Computed values

Task: estimate the PBE result for Au$_{2}$Cs$_{2}$I$_{3}$Cl$_{3}$ (Fmm2) (+2.4% [001] uniaxial strain).
Answer: a-axis length 11.60 Å, lattice constant b 11.63 Å, c-axis length 11.80 Å, theoretical density 4.784 g cm⁻³, mean nearest-neighbour (NN) spacing 2.793 Å and d$_{min}$(Au–first shell) 2.319 Å